Relaxed structures from a DFT study of Cr at the Σ13 (431)[-111] symmetric tilt grain boundary in bcc Mo

They can include metastable forms and reference structures, such as a clean host or a free molecule. Learned potentials proposed many of the starting structures, and made any amorphous part.

A periodic cell (CrMo159, net moment 2 μB), relaxed in r2SCAN with the first 24 atoms held:
160
Lattice="10.9146 0 0 -4.5478 9.2756 0 0 0 25.2111" pbc="T T T"
Mo 1.447 1.663 0.618
Mo 4.175 1.663 0.618
Mo 6.904 1.663 0.618
Mo 9.633 1.663 0.618
Mo -2.049 4.208 0.898
Mo 0.68 4.208 0.898
Mo 3.409 4.208 0.898
Mo 6.138 4.208 0.898
Mo -2.865 6.838 1.715
Mo -0.137 6.838 1.715
Mo 2.592 6.838 1.715
Mo 5.321 6.838 1.715
Mo -0.591 2.2 23.496
Mo 2.138 2.2 23.496
Mo 4.866 2.2 23.496
Mo 7.595 2.2 23.496
Mo -4.323 8.845 24.313
Mo -1.594 8.845 24.313
Mo 1.135 8.845 24.313
Mo 3.864 8.845 24.313
Mo -0.827 6.301 24.593
Mo 1.902 6.301 24.593
Mo 4.63 6.301 24.593
Mo 7.359 6.301 24.593
Mo -3.893 9.242 2.329
Mo -1.165 9.243 2.331
Mo 1.564 9.243 2.329
Mo 4.293 9.243 2.33
Mo -0.265 2.516 2.943
Mo 2.463 2.516 2.943
Mo 5.192 2.517 2.944
Mo 7.921 2.516 2.945
Mo -1.123 4.974 3.457
Mo 1.607 4.974 3.456
Mo 4.334 4.974 3.456
Mo 7.064 4.974 3.455
Mo -2.055 7.478 4.162
Mo 0.676 7.476 4.16
Mo 3.402 7.478 4.16
Mo 6.132 7.475 4.159
Mo 1.581 0.705 4.778
Mo 4.31 0.706 4.775
Mo 7.039 0.705 4.776
Mo 9.769 0.704 4.777
Mo 0.659 3.208 5.378
Mo 3.386 3.208 5.38
Mo 6.114 3.208 5.379
Mo 8.844 3.208 5.378
Mo -0.221 5.693 5.969
Mo 2.507 5.693 5.972
Mo 5.236 5.695 5.968
Mo 7.965 5.693 5.972
Mo -3.885 8.207 6.643
Mo -1.152 8.204 6.635
Mo 1.569 8.206 6.64
Mo 4.303 8.205 6.638
Mo -0.218 1.418 7.234
Mo 2.51 1.416 7.232
Mo 5.239 1.416 7.233
Mo 7.969 1.416 7.231
Mo -1.137 3.915 7.84
Mo 1.585 3.918 7.836
Mo 4.316 3.918 7.837
Mo 7.042 3.918 7.836
Mo -2.054 6.42 8.444
Mo 0.675 6.423 8.448
Mo 3.405 6.42 8.446
Mo 6.125 6.417 8.449
Mo -2.989 8.912 9.125
Mo 2.478 8.924 9.143
Mo -0.269 8.931 9.162
Mo 5.201 8.926 9.156
Mo 0.725 2.087 9.69
Mo 3.434 2.113 9.662
Mo 6.165 2.106 9.667
Mo 8.891 2.11 9.665
Mo -0.215 4.66 10.28
Mo 2.51 4.66 10.284
Mo 5.241 4.658 10.292
Mo 7.967 4.658 10.277
Mo -1.247 7.054 10.882
Mo 1.485 7.075 10.887
Mo 4.21 7.063 10.893
Mo 6.949 7.073 10.889
Cr 2.509 0.404 11.733
Mo 5.27 0.421 11.693
Mo 7.95 0.42 11.705
Mo 10.646 0.409 11.72
Mo 4.439 2.94 11.989
Mo -1.005 2.959 11.99
Mo 1.72 3 11.996
Mo 7.181 2.972 11.993
Mo -3.285 7.593 13.224
Mo -0.563 7.647 13.205
Mo 2.178 7.605 13.224
Mo 4.904 7.601 13.226
Mo 0.208 5.083 13.498
Mo 2.943 5.061 13.498
Mo 5.666 5.061 13.505
Mo 8.406 5.072 13.499
Mo 3.759 2.441 14.332
Mo 6.493 2.435 14.324
Mo 9.217 2.439 14.322
Mo 1.035 2.451 14.321
Mo 2.055 0.031 14.921
Mo 4.789 0.034 14.936
Mo 7.517 0.028 14.934
Mo 10.245 0.035 14.933
Mo -1.566 6.762 15.544
Mo 1.155 6.759 15.541
Mo 6.618 6.755 15.547
Mo 3.891 6.757 15.55
Mo -0.713 4.302 16.059
Mo 2.014 4.303 16.061
Mo 4.746 4.299 16.06
Mo 7.476 4.3 16.062
Mo 0.217 1.796 16.763
Mo 2.946 1.794 16.766
Mo 5.678 1.793 16.768
Mo 8.405 1.794 16.766
Mo -3.414 8.568 17.373
Mo -0.687 8.568 17.377
Mo 2.043 8.567 17.379
Mo 4.773 8.567 17.38
Mo -2.491 6.065 17.98
Mo 0.236 6.065 17.981
Mo 2.964 6.064 17.98
Mo 5.695 6.064 17.982
Mo -1.611 3.576 18.573
Mo 1.117 3.577 18.573
Mo 3.845 3.575 18.572
Mo 6.576 3.577 18.574
Mo 2.051 1.064 19.242
Mo 4.78 1.064 19.244
Mo 7.509 1.063 19.244
Mo 10.238 1.063 19.243
Mo -1.617 7.852 19.833
Mo 1.112 7.852 19.833
Mo 3.841 7.852 19.833
Mo 6.57 7.852 19.834
Mo -0.694 5.349 20.436
Mo 2.035 5.348 20.436
Mo 4.764 5.348 20.435
Mo 7.493 5.348 20.436
Mo 0.221 2.845 21.052
Mo 2.95 2.845 21.051
Mo 5.679 2.845 21.051
Mo 8.408 2.845 21.051
Mo 1.152 0.34 21.755
Mo 3.881 0.34 21.755
Mo 6.61 0.34 21.756
Mo 9.338 0.34 21.756
Mo -2.539 7.157 22.268
Mo 0.19 7.157 22.267
Mo 2.918 7.157 22.268
Mo 5.647 7.157 22.267
Mo -1.619 4.607 22.882
Mo 1.11 4.607 22.881
Mo 3.839 4.607 22.882
Mo 6.568 4.607 22.882

A slab (CrMo159, net moment 3 μB), relaxed in r2SCAN with the first 24 atoms held:
160
Lattice="10.9146 0 0 -4.5478 9.2756 0 0 0 36.94" pbc="T T F"
Mo -0.585 2.224 16.757
Mo 2.144 2.224 16.757
Mo 4.873 2.224 16.757
Mo 7.601 2.224 16.757
Mo -4.319 8.871 17.565
Mo -1.59 8.871 17.565
Mo 1.139 8.871 17.565
Mo 3.868 8.871 17.565
Mo -0.819 6.332 17.856
Mo 1.911 6.332 17.856
Mo 4.639 6.332 17.856
Mo 7.368 6.332 17.856
Mo 1.452 1.682 19.084
Mo 4.18 1.682 19.084
Mo 6.909 1.682 19.084
Mo 9.638 1.682 19.084
Mo -2.052 4.222 19.363
Mo 0.677 4.222 19.363
Mo 3.405 4.222 19.363
Mo 6.134 4.222 19.363
Mo -2.862 6.845 20.187
Mo -0.134 6.845 20.187
Mo 2.595 6.845 20.187
Mo 5.324 6.845 20.187
Mo -3.422 7.448 6.494
Mo -0.694 7.448 6.494
Mo 2.035 7.448 6.494
Mo 4.764 7.448 6.494
Mo 0.179 5.028 7.017
Mo 2.908 5.028 7.017
Mo 5.637 5.028 7.017
Mo 8.365 5.028 7.017
Mo 1.141 2.526 7.618
Mo 3.87 2.526 7.618
Mo 6.598 2.526 7.618
Mo 9.327 2.526 7.618
Mo 2.033 0.052 8.109
Mo 4.762 0.052 8.109
Mo 7.49 0.052 8.109
Mo 10.219 0.052 8.109
Mo -1.568 6.813 8.769
Mo 1.161 6.813 8.769
Mo 3.89 6.813 8.769
Mo 6.619 6.813 8.769
Mo -0.68 4.311 9.372
Mo 2.048 4.311 9.372
Mo 4.777 4.311 9.372
Mo 7.506 4.311 9.372
Mo 0.263 1.812 9.998
Mo 2.992 1.812 9.998
Mo 5.72 1.812 9.998
Mo 8.449 1.812 9.998
Mo -3.395 8.609 10.602
Mo -0.666 8.609 10.602
Mo 2.062 8.609 10.602
Mo 4.791 8.609 10.602
Mo -2.493 6.097 11.256
Mo 0.236 6.097 11.256
Mo 2.965 6.097 11.256
Mo 5.693 6.097 11.256
Mo -1.598 3.587 11.849
Mo 1.131 3.587 11.849
Mo 3.859 3.587 11.849
Mo 6.588 3.587 11.849
Mo 2.063 1.083 12.498
Mo 4.792 1.083 12.498
Mo 7.52 1.083 12.498
Mo 10.249 1.083 12.498
Mo -1.614 7.886 13.09
Mo 1.115 7.886 13.09
Mo 3.844 7.886 13.09
Mo 6.572 7.886 13.09
Mo -0.674 5.379 13.701
Mo 2.054 5.379 13.701
Mo 4.783 5.379 13.701
Mo 7.511 5.379 13.7
Mo 0.237 2.873 14.312
Mo 2.965 2.874 14.312
Mo 5.694 2.873 14.311
Mo 8.422 2.873 14.312
Mo 1.164 0.369 15.007
Mo 3.892 0.369 15.008
Mo 6.621 0.369 15.008
Mo 9.349 0.369 15.008
Mo -2.529 7.183 15.521
Mo 0.2 7.182 15.521
Mo 2.928 7.183 15.522
Mo 5.657 7.183 15.521
Mo -1.609 4.631 16.148
Mo 1.12 4.632 16.149
Mo 3.849 4.631 16.149
Mo 6.577 4.632 16.148
Mo -3.888 9.255 20.791
Mo -1.163 9.257 20.797
Mo 1.567 9.255 20.793
Mo 4.296 9.257 20.797
Mo -0.262 2.534 21.414
Mo 2.466 2.532 21.417
Mo 5.194 2.533 21.415
Mo 7.922 2.533 21.415
Mo -1.115 4.991 21.931
Mo 1.613 4.992 21.931
Mo 4.341 4.992 21.933
Mo 7.07 4.991 21.933
Mo -2.045 7.497 22.628
Mo 0.685 7.496 22.629
Mo 3.412 7.494 22.626
Mo 6.143 7.496 22.627
Mo 1.585 0.73 23.244
Mo 4.32 0.727 23.239
Mo 7.045 0.728 23.238
Mo 9.775 0.724 23.233
Mo 3.382 3.233 23.849
Mo 6.109 3.233 23.848
Mo 0.655 3.232 23.852
Mo 8.842 3.228 23.85
Mo -0.22 5.705 24.44
Mo 2.509 5.704 24.447
Mo 5.235 5.706 24.443
Mo 7.965 5.706 24.439
Mo -3.876 8.211 25.091
Mo -1.15 8.21 25.087
Mo 1.58 8.206 25.09
Mo 4.313 8.218 25.09
Mo -0.221 1.449 25.7
Mo 2.508 1.444 25.684
Mo 5.225 1.447 25.691
Mo 7.96 1.444 25.68
Mo -1.136 3.961 26.328
Mo 1.602 3.954 26.339
Mo 4.327 3.952 26.339
Mo 7.055 3.96 26.331
Mo -2.016 6.436 26.942
Mo 0.702 6.437 26.942
Mo 3.439 6.429 26.945
Mo 6.163 6.437 26.942
Mo -2.953 8.929 27.573
Mo -0.232 8.938 27.56
Mo 2.497 8.93 27.564
Mo 5.222 8.929 27.566
Mo 0.674 2.151 28.136
Mo 3.397 2.164 28.206
Mo 6.16 2.16 28.16
Mo 8.867 2.159 28.164
Mo -0.229 4.633 28.817
Mo 2.493 4.708 28.808
Mo 5.209 4.66 28.84
Mo 7.941 4.685 28.818
Mo 1.577 7.148 29.316
Mo 7.029 7.144 29.317
Mo -1.145 7.156 29.322
Mo 4.326 7.157 29.324
Mo 2.481 0.317 29.916
Mo 5.182 0.382 29.923
Mo 7.898 0.375 29.917
Mo 10.668 0.421 29.895
Mo -1.227 2.819 30.445
Mo 4.357 2.785 30.447
Mo 7.044 2.795 30.443
Cr 1.545 2.828 30.519

A slab (CrMo159, net moment 2.4 μB), relaxed in r2SCAN with the first 24 atoms held:
160
Lattice="10.9146 0 0 -4.5478 9.2756 0 0 0 36.94" pbc="T T F"
Mo -0.585 2.224 16.757
Mo 2.144 2.224 16.757
Mo 4.873 2.224 16.757
Mo 7.601 2.224 16.757
Mo -4.319 8.871 17.565
Mo -1.59 8.871 17.565
Mo 1.139 8.871 17.565
Mo 3.868 8.871 17.565
Mo -0.819 6.332 17.856
Mo 1.911 6.332 17.856
Mo 4.639 6.332 17.856
Mo 7.368 6.332 17.856
Mo 1.452 1.682 19.084
Mo 4.18 1.682 19.084
Mo 6.909 1.682 19.084
Mo 9.638 1.682 19.084
Mo -2.052 4.222 19.363
Mo 0.677 4.222 19.363
Mo 3.405 4.222 19.363
Mo 6.134 4.222 19.363
Mo -2.862 6.845 20.187
Mo -0.134 6.845 20.187
Mo 2.595 6.845 20.187
Mo 5.324 6.845 20.187
Mo -3.419 7.453 6.494
Mo -0.69 7.454 6.494
Mo 2.038 7.453 6.494
Mo 4.767 7.454 6.494
Mo 0.182 5.034 7.017
Mo 2.911 5.034 7.017
Mo 5.64 5.034 7.017
Mo 8.369 5.034 7.017
Mo 1.144 2.532 7.618
Mo 3.873 2.532 7.618
Mo 6.601 2.532 7.618
Mo 9.33 2.532 7.618
Mo 2.036 0.057 8.109
Mo 4.765 0.057 8.109
Mo 7.493 0.057 8.109
Mo 10.222 0.057 8.109
Mo -1.565 6.818 8.769
Mo 1.164 6.818 8.769
Mo 3.893 6.818 8.769
Mo 6.621 6.818 8.769
Mo -0.678 4.315 9.372
Mo 2.051 4.316 9.372
Mo 4.78 4.315 9.372
Mo 7.508 4.315 9.372
Mo 0.266 1.816 9.998
Mo 2.994 1.816 9.998
Mo 5.723 1.816 9.998
Mo 8.451 1.816 9.998
Mo -3.393 8.613 10.602
Mo -0.664 8.613 10.602
Mo 2.064 8.613 10.602
Mo 4.793 8.613 10.602
Mo -2.49 6.101 11.256
Mo 0.238 6.101 11.256
Mo 2.967 6.101 11.256
Mo 5.696 6.101 11.256
Mo -1.596 3.591 11.849
Mo 1.133 3.591 11.849
Mo 3.862 3.59 11.849
Mo 6.59 3.59 11.849
Mo 2.065 1.086 12.498
Mo 4.793 1.086 12.498
Mo 7.522 1.086 12.498
Mo 10.251 1.086 12.498
Mo -1.612 7.889 13.09
Mo 1.117 7.889 13.09
Mo 3.845 7.889 13.09
Mo 6.574 7.889 13.09
Mo -0.673 5.382 13.701
Mo 2.056 5.382 13.701
Mo 4.784 5.382 13.701
Mo 7.513 5.382 13.701
Mo 0.238 2.876 14.312
Mo 2.966 2.876 14.312
Mo 5.695 2.876 14.312
Mo 8.424 2.876 14.312
Mo 1.165 0.371 15.007
Mo 3.894 0.37 15.007
Mo 6.622 0.371 15.007
Mo 9.351 0.37 15.007
Mo -2.529 7.184 15.521
Mo 0.2 7.184 15.522
Mo 2.929 7.184 15.521
Mo 5.658 7.184 15.522
Mo -1.609 4.633 16.149
Mo 1.121 4.632 16.149
Mo 3.85 4.633 16.149
Mo 6.578 4.632 16.149
Mo -3.889 9.256 20.79
Mo -1.161 9.255 20.793
Mo 1.568 9.257 20.791
Mo 4.296 9.256 20.792
Mo -0.262 2.533 21.416
Mo 2.466 2.533 21.416
Mo 5.195 2.534 21.417
Mo 7.924 2.533 21.417
Mo -1.115 4.993 21.931
Mo 1.615 4.993 21.931
Mo 4.342 4.993 21.93
Mo 7.072 4.992 21.929
Mo -2.047 7.5 22.634
Mo 0.688 7.498 22.629
Mo 3.413 7.5 22.629
Mo 6.142 7.497 22.625
Mo 1.593 0.73 23.242
Mo 4.322 0.731 23.238
Mo 7.051 0.73 23.237
Mo 9.781 0.728 23.24
Mo 0.656 3.236 23.848
Mo 8.839 3.237 23.848
Mo 3.383 3.235 23.852
Mo 6.109 3.238 23.851
Mo -0.216 5.709 24.437
Mo 2.516 5.707 24.443
Mo 5.243 5.714 24.439
Mo 7.969 5.711 24.442
Mo -3.877 8.217 25.102
Mo -1.143 8.214 25.086
Mo 1.577 8.217 25.094
Mo 4.311 8.214 25.091
Mo 2.505 1.446 25.683
Mo 5.234 1.448 25.681
Mo -0.226 1.451 25.681
Mo 7.963 1.452 25.68
Mo -1.124 3.959 26.337
Mo 1.599 3.965 26.334
Mo 4.33 3.961 26.342
Mo 7.058 3.963 26.336
Mo -2.01 6.438 26.941
Mo 0.713 6.445 26.933
Mo 3.446 6.443 26.941
Mo 6.163 6.436 26.946
Mo -2.964 8.929 27.535
Mo -0.248 8.944 27.585
Mo 2.5 8.941 27.559
Mo 5.222 8.951 27.577
Mo 0.72 2.151 28.183
Mo 3.435 2.174 28.155
Mo 6.161 2.158 28.169
Mo 8.888 2.178 28.164
Mo -0.243 4.687 28.819
Mo 2.468 4.681 28.836
Mo 5.209 4.682 28.833
Mo 7.93 4.683 28.827
Mo -1.135 7.129 29.313
Mo 1.587 7.166 29.321
Mo 4.316 7.16 29.318
Mo 7.062 7.174 29.3
Cr 2.458 0.383 29.946
Mo 5.227 0.355 29.921
Mo 7.905 0.391 29.931
Mo 10.602 0.406 29.924
Mo -1.145 2.819 30.445
Mo 4.274 2.784 30.41
Mo 7.041 2.798 30.44
Mo 1.542 2.863 30.442

A slab (CrMo159), relaxed in r2SCAN with the first 24 atoms held:
160
Lattice="10.9146 0 0 -4.5478 9.2756 0 0 0 36.94" pbc="T T F"
Mo -0.585 2.224 16.757
Mo 2.144 2.224 16.757
Mo 4.873 2.224 16.757
Mo 7.601 2.224 16.757
Mo -4.319 8.871 17.565
Mo -1.59 8.871 17.565
Mo 1.139 8.871 17.565
Mo 3.868 8.871 17.565
Mo -0.819 6.332 17.856
Mo 1.911 6.332 17.856
Mo 4.639 6.332 17.856
Mo 7.368 6.332 17.856
Mo 1.452 1.682 19.084
Mo 4.18 1.682 19.084
Mo 6.909 1.682 19.084
Mo 9.638 1.682 19.084
Mo -2.052 4.222 19.363
Mo 0.677 4.222 19.363
Mo 3.405 4.222 19.363
Mo 6.134 4.222 19.363
Mo -2.862 6.845 20.187
Mo -0.134 6.845 20.187
Mo 2.595 6.845 20.187
Mo 5.324 6.845 20.187
Mo -3.422 7.448 6.494
Mo -0.693 7.448 6.494
Mo 2.035 7.448 6.494
Mo 4.764 7.448 6.494
Mo 0.18 5.029 7.017
Mo 2.908 5.029 7.017
Mo 5.637 5.029 7.017
Mo 8.366 5.029 7.017
Mo 1.141 2.527 7.618
Mo 3.87 2.527 7.618
Mo 6.599 2.527 7.618
Mo 9.327 2.527 7.618
Mo 2.033 0.052 8.109
Mo 4.762 0.052 8.109
Mo 7.491 0.052 8.109
Mo 10.219 0.052 8.109
Mo -1.567 6.813 8.769
Mo 1.161 6.813 8.769
Mo 3.89 6.813 8.769
Mo 6.619 6.813 8.769
Mo -0.68 4.311 9.372
Mo 2.049 4.311 9.372
Mo 4.777 4.311 9.372
Mo 7.506 4.311 9.372
Mo 0.263 1.812 9.998
Mo 2.992 1.812 9.998
Mo 5.721 1.812 9.998
Mo 8.449 1.812 9.998
Mo -3.395 8.609 10.602
Mo -0.666 8.609 10.602
Mo 2.062 8.609 10.602
Mo 4.791 8.609 10.602
Mo -2.492 6.097 11.256
Mo 0.236 6.097 11.256
Mo 2.965 6.097 11.256
Mo 5.694 6.097 11.256
Mo -1.598 3.587 11.849
Mo 1.131 3.587 11.849
Mo 3.86 3.587 11.849
Mo 6.588 3.587 11.849
Mo 2.063 1.083 12.498
Mo 4.792 1.083 12.498
Mo 7.52 1.083 12.498
Mo 10.249 1.083 12.498
Mo -1.614 7.886 13.09
Mo 1.115 7.886 13.09
Mo 3.844 7.886 13.09
Mo 6.572 7.886 13.09
Mo -0.674 5.379 13.7
Mo 2.054 5.379 13.7
Mo 4.783 5.379 13.7
Mo 7.511 5.38 13.7
Mo 0.237 2.874 14.312
Mo 2.965 2.874 14.312
Mo 5.694 2.874 14.312
Mo 8.423 2.874 14.312
Mo 1.164 0.369 15.008
Mo 3.893 0.369 15.008
Mo 6.621 0.369 15.008
Mo 9.35 0.369 15.008
Mo -2.529 7.183 15.521
Mo 0.199 7.183 15.521
Mo 2.928 7.182 15.521
Mo 5.657 7.182 15.521
Mo -1.609 4.632 16.148
Mo 1.12 4.632 16.149
Mo 3.848 4.632 16.149
Mo 6.577 4.632 16.148
Mo -3.889 9.255 20.792
Mo -1.16 9.256 20.793
Mo 1.568 9.256 20.793
Mo 4.298 9.256 20.792
Mo -0.261 2.533 21.416
Mo 2.467 2.532 21.416
Mo 5.195 2.532 21.416
Mo 7.925 2.532 21.416
Mo -1.114 4.991 21.931
Mo 1.614 4.992 21.931
Mo 4.343 4.991 21.93
Mo 7.072 4.991 21.931
Mo -2.043 7.497 22.63
Mo 0.685 7.497 22.629
Mo 3.415 7.497 22.629
Mo 6.144 7.497 22.629
Mo 1.591 0.729 23.24
Mo 4.319 0.73 23.242
Mo 7.05 0.728 23.237
Mo 9.779 0.728 23.238
Mo 3.381 3.235 23.849
Mo 6.112 3.234 23.847
Mo 8.843 3.232 23.849
Mo 0.655 3.231 23.853
Mo -0.214 5.704 24.441
Mo 2.513 5.705 24.439
Mo 5.242 5.706 24.439
Mo 7.972 5.704 24.442
Mo -3.878 8.214 25.088
Mo -1.151 8.212 25.088
Mo 1.58 8.211 25.086
Mo 4.31 8.213 25.086
Mo 2.493 1.45 25.693
Mo 5.232 1.445 25.68
Mo 7.966 1.445 25.678
Mo -0.214 1.452 25.696
Mo -1.113 3.944 26.342
Mo 1.593 3.938 26.349
Mo 4.327 3.955 26.333
Mo 7.063 3.955 26.334
Mo -2.017 6.436 26.935
Mo 0.712 6.433 26.933
Mo 3.441 6.435 26.935
Mo 6.171 6.436 26.937
Mo -0.235 8.937 27.558
Mo 2.499 8.936 27.56
Mo 5.237 8.947 27.556
Mo -2.971 8.959 27.561
Cr 0.713 2.16 28.178
Mo 3.407 2.16 28.16
Mo 6.16 2.16 28.158
Mo 8.918 2.16 28.156
Mo -0.236 4.658 28.802
Mo 2.474 4.673 28.801
Mo 5.206 4.671 28.822
Mo 7.943 4.673 28.818
Mo 7.045 7.147 29.312
Mo -1.145 7.154 29.305
Mo 1.588 7.151 29.308
Mo 4.321 7.152 29.312
Mo 2.43 0.377 29.889
Mo 5.17 0.383 29.907
Mo 7.905 0.376 29.909
Mo 10.642 0.386 29.885
Mo -1.138 2.789 30.417
Mo 1.508 2.778 30.35
Mo 4.304 2.791 30.422
Mo 7.045 2.791 30.422
